[r2SCAN with HSE06 band edges] CaAg₂O₄ (I4₁/a), Va_Ag defect, at the chemical potentials of the host's decomposition phases: E_f(q = +3, EF = E_VBM) = 0.22 eV, E_f(q = +2, EF = E_VBM) = 0.64 eV, E_f(q = +1, EF = E_VBM) = 1.82 eV, E_f(q = 0, EF = E_VBM) = 3.58 eV, E_f(q = -1, EF = E_VBM) = 5.56 eV, E_f(q = -2, EF = E_VBM) = 8.48 eV
[r2SCAN with HSE06 band edges] Cu2HgSiSe2S2 (Fmm2), Se vacancy, in the growth that favours it most: E_f(q = +2, EF = E_VBM) = 1.00 eV, E_f(q = +1, EF = E_VBM) = 2.01 eV, E_f(q = 0, EF = E_VBM) = 1.12 eV, E_f(q = -1, EF = E_VBM) = 2.47 eV, E_f(q = -2, EF = E_VBM) = 4.25 eV
[r2SCAN+rVV10 with HSE06 band edges] PtO₂ (P6₃mc), Va_Pt defect, at the chemical potentials of the host's decomposition phases (remark: further charges may be stable): E_f(q = 0, EF = E_VBM) = 4.28 eV, E_f(q = -1, EF = E_VBM) = 5.12 eV, E_f(q = -2, EF = E_VBM) = 7.53 eV, E_f(q = -3, EF = E_VBM) = 10.52 eV, E_f(q = -4, EF = E_VBM) = 13.87 eV
[r2SCAN+rVV10 with HSE06 band edges] Cu2CdGeTe3S (Cm), F on Te's site, site 2a at 0.63 0 0.19, in the growth that favours it most: E_f(q = +1, EF = E_VBM) = 1.13 eV, E_f(q = -1, EF = E_VBM) = 2.05 eV
[r2SCAN with HSE06 band edges] CaAs₂O₆ (P-31m), Oᵢ defect, in the growth regime where the defect forms most readily: E_f(q = -2, EF = E_VBM) = 12.71 eV
[r2SCAN with HSE06 band edges] ZnInPS (R3m), Mg_In defect, in the growth regime where the defect forms most readily: E_f(q = 0, EF = E_VBM) = 1.64 eV, E_f(q = -1, EF = E_VBM) = 1.69 eV
[r2SCAN with HSE06 band edges] PdF₄ (Fdd2), Pdᵢ defect, at the chemical potentials of the host's decomposition phases (remark: further charges may be stable): E_f(q = +2, EF = E_VBM) = -0.41 eV, E_f(q = +1, EF = E_VBM) = 0.65 eV, E_f(q = 0, EF = E_VBM) = 2.59 eV
[r2SCAN with HSE06 band edges] PbFCl-type SrClF, La_Sr defect, in the growth regime where the defect forms most readily: E_f(q = +1, EF = E_VBM) = -5.64 eV, E_f(q = -1, EF = E_VBM) = 8.17 eV